Simulation summary

ωB97X-D3(BJ) predicts that an intermediate of the gas-phase ligand exchange Ti(N(CH3)2)2Cl2 + AlH3 → TiH(N(CH3)2)2Cl + AlH2Cl (on the singlet surface, new bonds made with the old ones still present) has a Ti-Cl bond length (bond that breaks during the reaction) of 2.48 Å, a MBO of the Ti–Cl bond that breaks in the reaction of 0.57, an Al-H bond length (bond that breaks during the reaction) of 1.66 Å, a MBO of the Al–H bond that breaks in the reaction of 0.52, a Ti–H separation for the bond created by the reaction of 1.87 Å and a bond order (Mayer) of the Ti–H bond formed on going from reactants to products of 0.39.